1. a free-standing (100) film of 6 cation layers cut from polar orthorhombic (Pca21) Hf0.5Zr0.5O2, polar axis c, Hf and Zr in alternate planes, 1×2 cell, bare, doped with 1 Ti for Hf per 51 Å² cell, dopants in the outermost cation layer at the face with the lower vacuum level before doping: LDA on r²SCAN+rVV10 geometries (remark: not checked against measurements) dopant formation energy with rutile TiO2 as source and monoclinic HfO2 as sink -0.813 eV per Ti, doping-induced change in the vacuum-level step (face with the higher undoped vacuum level minus face with the lower) -0.76 eV